DFT results

Task: estimate the HSE06 ΔSCF on r2SCAN geometries result for the (Si_Ga–Zn_Ga) defect complex in Ga1 In1 O4 Zn1 (space group P2/m, no. 10) (Ga and Zn ordered in rows, charge 0, atom: Zn with 5 O at 1.98 to 2.22 Å, part of the defect) (remark: such values missed their lab check, which had only other elements).
Answer: Zn 2p core-electron binding energy shift (ΔCEBE) relative to the pristine lattice -0.04 eV

Task: estimate the LAK ΔSCF on r2SCAN geometries result for a Zn atom (neighbours O at 2.02, 2.06, 2.06, 2.11 and 2.12 Å; nearest metal Zn at 2.81 Å) in amorphous In-Ga-Zn oxide (In:Ga:Zn = 5:1:6) (defect-free, quenched sample 3) (remark: not checked against measurements; a learned potential made the glass).
Answer: E_B(Zn 2p) − ⟨E_B(Zn 2p, defect-free film)⟩ -0.12 eV

Q: What does LAK ΔSCF on r2SCAN geometries give for a Zn atom (with a share of the trapped electrons; neighbours O at 2.04, 2.11, 2.29 and 2.44 Å; nearest metal Ga at 2.44 Å; 5.19 Å from the defect) at an O vacancy holding one H (charge -1; as H on metal; the missing O was bonded to 2 Ga and 1 Zn; nearest metals Ga at 1.8 Å, Zn at 1.9 Å, Ga at 2.7 Å, Ga at 3.1 Å and Ga at 3.4 Å) in amorphous oxide with a metal composition of In:Ga:Zn = 1:1:4 (remark: not checked against measurements; a learned potential made the glass; it may ionize in a larger cell; metals trap two of the electrons, and in HSE06 such forms are almost never as stable as charge +1; without the cell's charged background, about 0.2 eV higher per unit of positive charge)?
A: The E_B(Zn 2p) − ⟨E_B(Zn 2p, defect-free film)⟩ is -0.33 eV.

Task: estimate the HSE06 ΔSCF on r2SCAN geometries result for a Zn atom (neighbours O at 1.85, 1.90 and 1.91 Å; nearest metal Zn at 2.97 Å; 2.32 Å from the defect) at an O vacancy (charge +2; the missing O was bonded to 1 In, 2 Ga and 1 Zn; nearest metals Zn at 2.3 Å, In at 2.6 Å, Ga at 2.8 Å, Ga at 2.9 Å and Ga at 3.1 Å) in amorphous oxide with a metal composition of In:Ga:Zn = 1:3:6 (remark: not checked against measurements; a learned potential made the glass; without the cell's charged background, about 0.2 eV higher per unit of positive charge).
Answer: E_B(Zn 2p) − ⟨E_B(Zn 2p, defect-free film)⟩ 0.88 eV

Task: estimate the r2SCAN ΔSCF result for the nearest metal to an H on metal at an O vacancy holding one H (charge +1) in amorphous oxide with a metal composition of In:Ga:Zn = 2:1:2 (remark: not checked against measurements; a learned potential made the glass; without the cell's charged background, about 0.2 eV higher per unit of positive charge; some sites include a lasting rearrangement of the glass).
Answer: mean shift in Zn 2p core-electron binding energy (ΔCEBE) across 4 sites where the atom is zinc, measured from that element's average in the defect-free film 0.45 eV, minimum Zn 2p core-level binding-energy shift over 4 Zn sites (relative to the Zn mean in the defect-free film) 0.07 eV and maximum ΔE_B(Zn 2p) over 4 Zn-occupied sites, referenced to the mean for Zn in the defect-free film 0.68 eV

Q: What does r2SCAN ΔSCF give for a Zn atom (neighbours O at 1.87, 1.93, 1.99 and 2.00 Å; nearest metal Zn at 2.92 Å; 2.75 Å from the defect) at interstitial H (charge +1; as a hydroxyl; nearest metals Zn at 2.2 Å, In at 2.5 Å, In at 2.5 Å, Zn at 2.7 Å and In at 2.8 Å) in amorphous indium-zinc oxide (5:1 In:Zn) (remark: not checked against measurements; a learned potential made the glass; without the cell's charged background, about 0.2 eV higher per unit of positive charge)?
A: The E_B(Zn 2p) − ⟨E_B(Zn 2p, defect-free film)⟩ is -0.33 eV.

Q: What does HSE06 ΔSCF on r2SCAN geometries give for a Zn atom (neighbours O at 1.90, 1.96, 2.02 and 2.08 Å; nearest metal Ga at 2.93 Å; 3.48 Å from the defect) at interstitial H (charge +1; as a hydroxyl; nearest metals Zn at 2.3 Å, In at 2.6 Å, Ga at 2.7 Å, In at 2.7 Å and In at 2.9 Å) in amorphous oxide with a metal composition of In:Ga:Zn = 4:1:1 (remark: not checked against measurements; a learned potential made the glass; includes a lasting rearrangement of the glass; without the cell's charged background, about 0.2 eV higher per unit of positive charge)?
A: The E_B(Zn 2p) − ⟨E_B(Zn 2p, defect-free film)⟩ is 0.35 eV.

Task: estimate the PBEsol ΔSCF on r2SCAN geometries result for the (N_O–Zn_i) defect complex in O1 Zn1 (charge +1, atom: Zn with 4 O at 1.92 to 2.32 Å, 1 N at 2.03 Å and 5 Zn at 2.42 to 2.72 Å, part of the defect) (remark: such values missed their lab check, which had only other elements).
Answer: Zn 2p core-electron binding energy shift (ΔCEBE) relative to the pristine lattice 1.24 eV

Q: What does r2SCAN ΔSCF give for a Zn atom (with a share of the trapped electrons; neighbours O at 1.98, 2.04 and 2.07 Å; nearest metal Zn at 2.60 Å; 1.79 Å from the defect) at an O vacancy (charge 0; the missing O was bonded to 1 In and 3 Zn; nearest metals Zn at 1.8 Å, Zn at 1.8 Å, Zn at 1.8 Å, In at 2.2 Å and Zn at 3.1 Å) in amorphous indium-zinc oxide (1:3 In:Zn) (remark: not checked against measurements; a learned potential made the glass; includes a lasting rearrangement of the glass)?
A: The E_B(Zn 2p) − ⟨E_B(Zn 2p, defect-free film)⟩ is 0.16 eV.

Task: estimate the r2SCAN ΔSCF result for the (S_Si–Zn_Si) defect complex in Si (charge 0, atom: Zn with 3 Si at 2.34 Å and 1 S at 2.61 Å, part of the defect) (remark: such values missed their lab check, which had only other elements; one k-point can split like atoms by about 0.3 eV).
Answer: Zn 2p core-level binding energy shift relative to substitutional Zn on the Si site in charge state -2 1.05 eV, initial-state Zn 2p binding-energy shift with respect to the Zn_Si defect with charge -2 0.64 eV and final-state relaxation contribution to the Zn 2p BE shift (reference: Zn on the Si sublattice at charge -2) 0.41 eV

Task: estimate the r2SCAN ΔSCF result for a Zn atom (with a share of the trapped electrons; neighbours O at 1.95, 2.03 and 2.03 Å; nearest metal Zn at 2.40 Å; 1.72 Å from the defect) at an O vacancy (charge 0; the missing O was bonded to 1 In, 1 Ga and 2 Zn; nearest metals Zn at 1.6 Å, Zn at 1.7 Å, In at 2.1 Å, Ga at 2.9 Å and Ga at 3.7 Å) in amorphous oxide with a metal composition of In:Ga:Zn = 1:1:2 (remark: not checked against measurements; a learned potential made the glass; includes a lasting rearrangement of the glass).
Answer: E_B(Zn 2p) − ⟨E_B(Zn 2p, defect-free film)⟩ -0.40 eV

Q: What does PBEsol ΔSCF on HSE06 geometries give for a Zn atom (bonded to 4 O at 1.86 to 2.17 Å; 4.3 Å from the defect's centre; 1.3 Å into the amorphous InGaZnO4 from the interface) at an O vacancy with added H (charge +3; 1.2 Å into the amorphous InGaZnO4 from the interface) in a stack of a-SiO2/a-InGaZnO4 stack (remark: atoms' shifts narrowly missed their lab check; one small model of the interface; includes a wider rearrangement of the stack; atoms move off their sites; the passivant doesn't stay bonded at the defect)?
A: The Zn 2p CLS vs. the same atom with the defect absent is 1.03 eV, the Zn 2p core-level shift in the initial-state approximation, with respect to the same atom in the absence of the defect is 1.16 eV and the final-state term of ΔE_B(Zn 2p) relative to the same atom in the defect-free model is -0.13 eV.

Q: What does LAK ΔSCF on r2SCAN geometries give for a Zn atom (neighbours O at 1.90, 1.98 and 2.03 Å; H at 1.82 Å; nearest metal Zn at 3.02 Å; 1.82 Å from the defect) at an O vacancy holding one H (charge +1; as H on metal; the missing O was bonded to 2 In and 2 Zn; nearest metals Zn at 1.8 Å, Zn at 1.9 Å, In at 2.0 Å, In at 2.6 Å and In at 3.7 Å) in amorphous oxide with a metal composition of In:Ga:Zn = 4:2:3 (remark: not checked against measurements; a learned potential made the glass; without the cell's charged background, about 0.2 eV higher per unit of positive charge)?
A: The E_B(Zn 2p) − ⟨E_B(Zn 2p, defect-free film)⟩ is 0.33 eV.

Task: estimate the LAK ΔSCF on r2SCAN geometries result for a Zn atom (neighbours O at 1.90, 1.96 and 2.03 Å; H at 1.66 Å; nearest metal Zn at 2.71 Å; 1.66 Å from the defect) at interstitial H (charge -1; as H on metal; nearest metals Zn at 1.7 Å, Zn at 1.9 Å, In at 2.5 Å, Zn at 2.6 Å and Zn at 2.7 Å) in amorphous In-Zn oxide (In:Zn = 1:5) (remark: not checked against measurements; a learned potential made the glass; usually not the lowest form at this charge; without the cell's charged background, about 0.2 eV higher per unit of positive charge).
Answer: E_B(Zn 2p) − ⟨E_B(Zn 2p, defect-free film)⟩ -0.44 eV

Q: What does HSE06 ΔSCF on r2SCAN geometries give for a Zn atom (neighbours O at 1.90, 1.92 and 1.94 Å; nearest metal Zn at 2.91 Å; 2.26 Å from the defect) at an O vacancy (charge +2; the missing O was bonded to 1 Ga and 3 Zn; nearest metals Zn at 2.3 Å, Zn at 2.4 Å, Ga at 2.7 Å, Zn at 2.7 Å and Zn at 3.2 Å) in amorphous gallium-zinc oxide (1:5 Ga:Zn) (remark: not checked against measurements; a learned potential made the glass; without the cell's charged background, about 0.2 eV higher per unit of positive charge)?
A: The E_B(Zn 2p) − ⟨E_B(Zn 2p, defect-free film)⟩ is 1.36 eV.

Task: estimate the r2SCAN ΔSCF result for a Zn atom (neighbours O at 1.99, 2.02, 2.06, 2.08 and 2.09 Å; nearest metal In at 2.92 Å) in amorphous oxide with a metal composition of In:Ga:Zn = 10:1:1 (quenched structure 4, no defects) (remark: not checked against measurements; a learned potential made the glass).
Answer: E_B(Zn 2p) − ⟨E_B(Zn 2p, defect-free film)⟩ -0.18 eV

Q: What does r2SCAN ΔSCF give for a random atom in amorphous oxide with a metal composition of In:Ga:Zn = 5:1:3 (free of defects) (remark: not checked against measurements; a learned potential made the glass)?
A: The Zn 2p core-level shift (CLS) averaged over 8 sites and referenced to the mean Zn binding energy in the defect-free film is -0.07 eV, the lowest of 8 site-resolved zinc 2p binding-energy shifts, with the zinc mean in the defect-free film taken as zero is -0.39 eV, the Zn 2p core-level shift (CLS) from the mean Zn 2p BE of the defect-free film, maximum across 8 sites is 0.57 eV and the 1σ spread of the Zn 2p core-level binding-energy shift over 8 sites is 0.30 eV.

Task: estimate the HSE06 ΔSCF on r2SCAN geometries result for a Zn atom (neighbours O at 1.88, 1.97, 1.98 and 2.05 Å; nearest metal Zn at 2.78 Å) in amorphous In-Ga-Zn oxide (In:Ga:Zn = 3:1:2) (defect-free, quenched sample 2) (remark: not checked against measurements; a learned potential made the glass).
Answer: E_B(Zn 2p) − ⟨E_B(Zn 2p, defect-free film)⟩ -0.07 eV

Task: estimate the r2SCAN ΔSCF on HSE06 geometries result for a Zn atom (bonded to 4 O at 1.89 to 2.12 Å; 6.2 Å into the amorphous InGa3Zn2O8 from the interface) in a stack of a-HfO2/a-InGa3Zn2O8 stack (remark: atoms' shifts narrowly missed their lab check; one small model of the interface).
Answer: Zn 2p binding energy shift relative to the average inside the amorphous InGa3Zn2O8 0.31 eV

Task: estimate the r2SCAN ΔSCF on HSE06 geometries result for a Zn atom (bonded to 3 O at 2.04 to 2.18 Å and 1 Ga at 2.41 Å; 3.4 Å from the defect's centre; 1.8 Å into the amorphous InGaZnO4 from the interface) at C on O's site with added H (charge +3; 0.3 Å into the amorphous InGaZnO4 from the interface) in a stack of amorphous Al2O3 on amorphous InGaZnO4 (remark: atoms' shifts narrowly missed their lab check; one small model of the interface; includes a wider rearrangement of the stack; atoms move off their sites; a lower structure may be missing).
Answer: Zn 2p core-electron binding energy shift (ΔCEBE), zeroed at the interior average of the amorphous InGaZnO4 film without the defect 0.67 eV

Task: estimate the r2SCAN ΔSCF result for a Zn atom (with a share of the trapped electrons; neighbours O at 1.93, 1.97 and 2.10 Å; nearest metal Zn at 2.44 Å; 2.42 Å from the defect) at interstitial H (charge -1; as a hydroxyl; nearest metals Ga at 2.4 Å, Zn at 2.4 Å, Zn at 2.7 Å, Zn at 3.1 Å and Zn at 3.2 Å) in amorphous gallium-zinc oxide (1:1 Ga:Zn) (remark: not checked against measurements; a learned potential made the glass; metals trap two of the electrons, and in HSE06 such forms are almost never as stable as charge +1; includes a lasting rearrangement of the glass; without the cell's charged background, about 0.2 eV higher per unit of positive charge).
Answer: E_B(Zn 2p) − ⟨E_B(Zn 2p, defect-free film)⟩ 0.30 eV

Task: estimate the HSE06 ΔSCF on r2SCAN geometries result for the nearest metal to an H on metal at an O vacancy holding two H (charge 0) in amorphous oxide with a metal composition of In:Ga:Zn = 3:1:1 (remark: not checked against measurements; a learned potential made the glass).
Answer: mean shift in Zn 2p core-electron binding energy (ΔCEBE) across 4 sites where the atom is zinc, measured from that element's average in the defect-free film 0.14 eV, minimum Zn 2p core-level binding-energy shift over 4 Zn sites (relative to the Zn mean in the defect-free film) -0.21 eV, maximum ΔE_B(Zn 2p) over 4 Zn-occupied sites, referenced to the mean for Zn in the defect-free film 0.51 eV and site-to-site variation (1σ) in the Zn 2p core-level shift across the 4 sites where the atom in question is Zn 0.32 eV

Q: What does HSE06 ΔSCF on r2SCAN geometries give for a Zn atom (neighbours O at 1.95, 1.96, 2.05 and 2.18 Å; H at 1.83 Å; nearest metal Zn at 2.76 Å; 1.83 Å from the defect) at an O vacancy holding one H (charge -1; as H on metal; the missing O was bonded to 3 In and 1 Zn; nearest metals In at 1.7 Å, In at 2.3 Å, In at 2.5 Å, In at 2.5 Å and Zn at 3.5 Å) in amorphous indium-zinc oxide (1:1 In:Zn) (remark: not checked against measurements; a learned potential made the glass; it may ionize in a larger cell; metals trap two of the electrons, and in HSE06 such forms are almost never as stable as charge +1; without the cell's charged background, about 0.2 eV higher per unit of positive charge)?
A: The E_B(Zn 2p) − ⟨E_B(Zn 2p, defect-free film)⟩ is -0.26 eV.

Q: What does HSE06 ΔSCF on r2SCAN geometries give for a Zn atom (with a share of the trapped electrons; neighbours O at 1.93, 1.98 and 2.01 Å; nearest metal In at 2.77 Å; 2.1 Å from the defect) at an O vacancy (charge 0; the missing O was bonded to 3 In and 1 Zn; nearest metals In at 1.2 Å, Zn at 2.1 Å, In at 2.3 Å, In at 3.1 Å and In at 3.2 Å) in amorphous indium-zinc oxide (1:2 In:Zn) (remark: not checked against measurements; a learned potential made the glass; the structure isn't a minimum in HSE06)?
A: The E_B(Zn 2p) − ⟨E_B(Zn 2p, defect-free film)⟩ is -0.18 eV.